DFT-HSE06 run on cubic yttria in Ia-3, oxygen-site fluorine, ground-state configuration in each charge state (remark: not checked against measurements) finished: lowest principal value of the elastic dipole (positive if it expands the crystal) (charge -1, Fermi level at the valence band top) = 5.0 eV, middle principal value of the elastic dipole (positive if it expands the crystal) (charge -1, Fermi level at the valence band top) = 6.1 eV, highest principal value of the elastic dipole (positive if it expands the crystal) (charge -1, Fermi level at the valence band top) = 6.3 eV
DFT-HSE06 run on baddeleyite (zirconium dioxide), silver at an interstitial site, in the energetically most favorable arrangement on its migration route (remark: a rival form or path lies close; not checked against measurements) finished: lowest principal value of the elastic dipole (positive if it expands the crystal) (charge +1, Fermi level at the valence band top) = 8.4 eV, middle principal value of the elastic dipole (positive if it expands the crystal) (charge +1, Fermi level at the valence band top) = 15.2 eV, highest principal value of the elastic dipole (positive if it expands the crystal) (charge +1, Fermi level at the valence band top) = 18.7 eV
DFT-HSE06 run on CuAu-I ordered InGaAs2 in P-4m2, vacancy of As, an ordered alloy, in its lowest form at each charge (remark: not checked against measurements) finished: lowest principal value of the elastic dipole (positive if it expands the crystal) (charge +1, Fermi level at the valence band top) = -10.2 eV, middle principal value of the elastic dipole (positive if it expands the crystal) (charge +1, Fermi level at the valence band top) = -3.3 eV, highest principal value of the elastic dipole (positive if it expands the crystal) (charge +1, Fermi level at the valence band top) = 4.0 eV
DFT-PBEsol run on theta-CuAl2 in I4/mcm, Zr on Al's site (remark: not checked against measurements) finished: lowest principal value of the elastic dipole (positive if it expands the crystal) = -0.9 eV, middle principal value of the elastic dipole (positive if it expands the crystal) = 3.5 eV, highest principal value of the elastic dipole (positive if it expands the crystal) = 9.1 eV
DFT-r2SCAN run on wurtzite zinc(II) oxide in P6₃mc, defect pair of zinc-site lithium and a vacant zinc site, ground-state configuration in each charge state (remark: not checked against measurements) finished: lowest principal value of the elastic dipole (positive if it expands the crystal) (charge -2, Fermi level at the valence band top) = -3.6 eV, middle principal value of the elastic dipole (positive if it expands the crystal) (charge -2, Fermi level at the valence band top) = -2.9 eV, highest principal value of the elastic dipole (positive if it expands the crystal) (charge -2, Fermi level at the valence band top) = -2.7 eV
DD-r2SCAN run on 2H-aluminum nitride, defect pair of nitrogen-site carbon and aluminum-site lithium, ground-state configuration in each charge state (remark: the pair may not be bound; not checked against measurements) finished: lowest principal value of the elastic dipole (positive if it expands the crystal) (charge -3, Fermi level at the valence band top) = -11.0 eV, middle principal value of the elastic dipole (positive if it expands the crystal) (charge -3, Fermi level at the valence band top) = 28.5 eV, highest principal value of the elastic dipole (positive if it expands the crystal) (charge -3, Fermi level at the valence band top) = 28.5 eV
DFT-HSE06 run on wurtzite gallium(III) nitride, sodium at an interstitial site, in the energetically most favorable arrangement on its migration route (remark: not checked against measurements) finished: lowest principal value of the elastic dipole (positive if it expands the crystal) (charge +1, Fermi level at the valence band top) = 8.4 eV, middle principal value of the elastic dipole (positive if it expands the crystal) (charge +1, Fermi level at the valence band top) = 15.3 eV, highest principal value of the elastic dipole (positive if it expands the crystal) (charge +1, Fermi level at the valence band top) = 15.3 eV
DFT-PBEsol run on bixbyite In2O3 in Ia-3, Zn on In's site next to a vacancy of In, in the lowest form on its migration path (remark: the pair may not be bound; a rival form or path lies close; not checked against measurements) finished: lowest principal value of the elastic dipole (positive if it expands the crystal) (charge -4, Fermi level at the valence band top) = 4.7 eV, middle principal value of the elastic dipole (positive if it expands the crystal) (charge -4, Fermi level at the valence band top) = 5.3 eV, highest principal value of the elastic dipole (positive if it expands the crystal) (charge -4, Fermi level at the valence band top) = 9.6 eV
DFT-HSE06 run on 4H-SiC in P63mc, vacancy of Si next to interstitial O, in its lowest form at each charge (remark: not checked against measurements) finished: lowest principal value of the elastic dipole (positive if it expands the crystal) (charge -1, Fermi level at the valence band top) = -14.8 eV, middle principal value of the elastic dipole (positive if it expands the crystal) (charge -1, Fermi level at the valence band top) = 6.3 eV, highest principal value of the elastic dipole (positive if it expands the crystal) (charge -1, Fermi level at the valence band top) = 13.9 eV
DFT-HSE06 run on InGaZnO₄ (IGZO) in P2/m, defect pair of indium-site hafnium and zinc-site lithium, ordered cations, ground-state configuration in each charge state (remark: the supercell may bias an open shell's anisotropy; not checked against measurements) finished: lowest principal value of the elastic dipole (positive if it expands the crystal) (charge +1, Fermi level at the valence band top) = -2.8 eV, middle principal value of the elastic dipole (positive if it expands the crystal) (charge +1, Fermi level at the valence band top) = -0.8 eV, highest principal value of the elastic dipole (positive if it expands the crystal) (charge +1, Fermi level at the valence band top) = 0.2 eV
DFT-HSE06 run on diamond cubic silicon, defect pair of carbon at an interstitial site and hydrogen at an interstitial site, ground-state configuration in each charge state finished: lowest principal value of the elastic dipole (positive if it expands the crystal) (charge 0) = -4.1 eV, middle principal value of the elastic dipole (positive if it expands the crystal) (charge 0) = 5.5 eV, highest principal value of the elastic dipole (positive if it expands the crystal) (charge 0) = 15.2 eV
DD-r2SCAN run on Si2N2O in Cmc21, vacancy of O next to interstitial H, in its lowest form at each charge (remark: the supercell may bias an open shell's anisotropy; not checked against measurements) finished: lowest principal value of the elastic dipole (positive if it expands the crystal) (charge -2, Fermi level at the valence band top) = -6.0 eV, middle principal value of the elastic dipole (positive if it expands the crystal) (charge -2, Fermi level at the valence band top) = 3.1 eV, highest principal value of the elastic dipole (positive if it expands the crystal) (charge -2, Fermi level at the valence band top) = 6.5 eV
HSEsol run on rhombohedral perovskite LAO, lanthanum–oxygen divacancy, ground-state configuration in each charge state (remark: rough, as the host's stress is far from linear; depends on the cell's size; not checked against measurements) finished: lowest principal value of the elastic dipole (positive if it expands the crystal) (charge +1, Fermi level at the valence band top) = -7.3 eV, middle principal value of the elastic dipole (positive if it expands the crystal) (charge +1, Fermi level at the valence band top) = 3.1 eV, highest principal value of the elastic dipole (positive if it expands the crystal) (charge +1, Fermi level at the valence band top) = 14.7 eV
DFT-HSE06 run on beta-Ga2O3 in C2/m, Te on O's site, in its lowest form at each charge (remark: not checked against measurements) finished: lowest principal value of the elastic dipole (positive if it expands the crystal) (charge 0) = 23.5 eV, middle principal value of the elastic dipole (positive if it expands the crystal) (charge 0) = 24.1 eV, highest principal value of the elastic dipole (positive if it expands the crystal) (charge 0) = 33.9 eV
DFT-HSE06 run on HfO2 in Pca21, interstitial vanadium (V, which isn't a vacancy), in the lowest form on its migration path (remark: depends on the cell's size; the supercell may bias an open shell's anisotropy; not checked against measurements) finished: lowest principal value of the elastic dipole (positive if it expands the crystal) (charge +2, Fermi level at the valence band top) = 17.7 eV, middle principal value of the elastic dipole (positive if it expands the crystal) (charge +2, Fermi level at the valence band top) = 21.2 eV, highest principal value of the elastic dipole (positive if it expands the crystal) (charge +2, Fermi level at the valence band top) = 37.9 eV
DFT-r2SCAN run on theta-tantalum mononitride, tantalum-site cobalt (remark: not checked against measurements) finished: lowest principal value of the elastic dipole (positive if it expands the crystal) = -10.0 eV, middle principal value of the elastic dipole (positive if it expands the crystal) = -3.3 eV, highest principal value of the elastic dipole (positive if it expands the crystal) = -3.3 eV
DFT-r2SCAN run on cubic diamond (carbon), iron at an interstitial site, in the energetically most favorable arrangement on its migration route (remark: a rival form or path lies close; this method missed its lab check) finished: lowest principal value of the elastic dipole (positive if it expands the crystal) (charge 0) = 18.8 eV, middle principal value of the elastic dipole (positive if it expands the crystal) (charge 0) = 38.5 eV, highest principal value of the elastic dipole (positive if it expands the crystal) (charge 0) = 74.5 eV
DFT-PBEsol run on alpha-Ti in P63/mmc, Zn on Ti's site (remark: this method missed its lab check) finished: lowest principal value of the elastic dipole (positive if it expands the crystal) = -3.1 eV, middle principal value of the elastic dipole (positive if it expands the crystal) = -3.1 eV, highest principal value of the elastic dipole (positive if it expands the crystal) = -2.1 eV
DFT-r2SCAN run on hexagonal lanthana in P-3m1, oxygen-site carbon, ground-state configuration in each charge state (remark: the supercell may bias an open shell's anisotropy; not checked against measurements) finished: lowest principal value of the elastic dipole (positive if it expands the crystal) (charge -1, Fermi level at the valence band top) = 5.8 eV, middle principal value of the elastic dipole (positive if it expands the crystal) (charge -1, Fermi level at the valence band top) = 7.1 eV, highest principal value of the elastic dipole (positive if it expands the crystal) (charge -1, Fermi level at the valence band top) = 7.1 eV
DFT-HSE06 run on diamond-cubic germanium in Fd-3m, defect pair of an arsenic substitutional and a boron substitutional, ground-state configuration in each charge state finished: lowest principal value of the elastic dipole (positive if it expands the crystal) (charge 0) = -10.2 eV, middle principal value of the elastic dipole (positive if it expands the crystal) (charge 0) = -10.2 eV, highest principal value of the elastic dipole (positive if it expands the crystal) (charge 0) = -9.9 eV
DFT-HSE06 run on zircon-type ZrSiO₄, zirconium-site yttrium, ground-state configuration in each charge state (remark: the supercell may bias an open shell's anisotropy; not checked against measurements) finished: lowest principal value of the elastic dipole (positive if it expands the crystal) (charge 0) = 11.0 eV, middle principal value of the elastic dipole (positive if it expands the crystal) (charge 0) = 13.5 eV, highest principal value of the elastic dipole (positive if it expands the crystal) (charge 0) = 16.9 eV
DD-r2SCAN run on beta-silicon nitride, silicon-site bismuth, ground-state configuration in each charge state (remark: not checked against measurements) finished: lowest principal value of the elastic dipole (positive if it expands the crystal) (charge -1, Fermi level at the valence band top) = 8.1 eV, middle principal value of the elastic dipole (positive if it expands the crystal) (charge -1, Fermi level at the valence band top) = 8.5 eV, highest principal value of the elastic dipole (positive if it expands the crystal) (charge -1, Fermi level at the valence band top) = 35.8 eV
DFT-r2SCAN run on anatase (titania), germanium at an interstitial site, in the energetically most favorable arrangement on its migration route (remark: not checked against measurements) finished: lowest principal value of the elastic dipole (positive if it expands the crystal) (charge +4, Fermi level at the valence band top) = 17.2 eV, middle principal value of the elastic dipole (positive if it expands the crystal) (charge +4, Fermi level at the valence band top) = 22.9 eV, highest principal value of the elastic dipole (positive if it expands the crystal) (charge +4, Fermi level at the valence band top) = 26.3 eV
DFT-PBEsol run on rutile germania in P4₂/mnm, sodium at an interstitial site, in the energetically most favorable arrangement on its migration route (remark: not checked against measurements) finished: lowest principal value of the elastic dipole (positive if it expands the crystal) (charge +1, Fermi level at the valence band top) = 7.0 eV, middle principal value of the elastic dipole (positive if it expands the crystal) (charge +1, Fermi level at the valence band top) = 16.3 eV, highest principal value of the elastic dipole (positive if it expands the crystal) (charge +1, Fermi level at the valence band top) = 24.9 eV
DD-r2SCAN run on ordered Hf₀.₅Zr₀.₅O₂ in Pc, defect pair of hafnium-site aluminum and oxygen-site nitrogen, ordered alloy, lowest-energy configuration for each charge state (remark: the pair may not be bound; not checked against measurements) finished: lowest principal value of the elastic dipole (positive if it expands the crystal) (charge -2, Fermi level at the valence band top) = -4.4 eV, middle principal value of the elastic dipole (positive if it expands the crystal) (charge -2, Fermi level at the valence band top) = -1.3 eV, highest principal value of the elastic dipole (positive if it expands the crystal) (charge -2, Fermi level at the valence band top) = 8.6 eV
RPBE run on B20 cobalt monosilicide, cobalt-site titanium (remark: not checked against measurements) finished: lowest principal value of the elastic dipole (positive if it expands the crystal) = 11.3 eV, middle principal value of the elastic dipole (positive if it expands the crystal) = 11.3 eV, highest principal value of the elastic dipole (positive if it expands the crystal) = 16.7 eV
DFT-PBEsol run on alpha-quartz silicon dioxide in P3₂21, hydrogen at an interstitial site, in the energetically most favorable arrangement on its migration route (remark: not checked against measurements) finished: lowest principal value of the elastic dipole (positive if it expands the crystal) (charge +1, Fermi level at the valence band top) = -2.1 eV, middle principal value of the elastic dipole (positive if it expands the crystal) (charge +1, Fermi level at the valence band top) = 0.1 eV, highest principal value of the elastic dipole (positive if it expands the crystal) (charge +1, Fermi level at the valence band top) = 0.6 eV
DD-r2SCAN run on corundum (aluminum oxide), oxygen-site fluorine, ground-state configuration in each charge state (remark: not checked against measurements) finished: lowest principal value of the elastic dipole (positive if it expands the crystal) (charge +1, Fermi level at the valence band top) = -2.2 eV, middle principal value of the elastic dipole (positive if it expands the crystal) (charge +1, Fermi level at the valence band top) = 1.1 eV, highest principal value of the elastic dipole (positive if it expands the crystal) (charge +1, Fermi level at the valence band top) = 8.2 eV
DFT-HSE06 run on 3C-gallium(III) phosphide, oxygen at an interstitial site, in the energetically most favorable arrangement on its migration route (remark: not checked against measurements) finished: lowest principal value of the elastic dipole (positive if it expands the crystal) (charge 0) = 2.7 eV, middle principal value of the elastic dipole (positive if it expands the crystal) (charge 0) = 2.7 eV, highest principal value of the elastic dipole (positive if it expands the crystal) (charge 0) = 15.5 eV
DD-r2SCAN run on cassiterite (stannic oxide), tin-site aluminum, ground-state configuration in each charge state (remark: the supercell may bias an open shell's anisotropy; not checked against measurements) finished: lowest principal value of the elastic dipole (positive if it expands the crystal) (charge +1, Fermi level at the valence band top) = -9.3 eV, middle principal value of the elastic dipole (positive if it expands the crystal) (charge +1, Fermi level at the valence band top) = -7.1 eV, highest principal value of the elastic dipole (positive if it expands the crystal) (charge +1, Fermi level at the valence band top) = -5.3 eV
DFT-r2SCAN run on fluorite-type CoSi2 in Fm-3m, Ta on Co's site (remark: not checked against measurements) finished: lowest principal value of the elastic dipole (positive if it expands the crystal) = 4.4 eV, middle principal value of the elastic dipole (positive if it expands the crystal) = 21.9 eV, highest principal value of the elastic dipole (positive if it expands the crystal) = 21.9 eV
DFT-HSE06 run on zinc blende Si₀.₅Ge₀.₅, silicon-site iridium, ordered alloy, lowest-energy configuration for each charge state (remark: the same atoms are lower as another defect; the spin is unsure; not checked against measurements) finished: lowest principal value of the elastic dipole (positive if it expands the crystal) (charge -1, Fermi level at the valence band top) = -6.4 eV, middle principal value of the elastic dipole (positive if it expands the crystal) (charge -1, Fermi level at the valence band top) = -5.3 eV, highest principal value of the elastic dipole (positive if it expands the crystal) (charge -1, Fermi level at the valence band top) = 9.8 eV